the AgAsS (010) surface in Pnma (AgAsS termination above AgAsS) was studied in r²SCAN, where its surface energy per unit area equals 0.4 J m-2.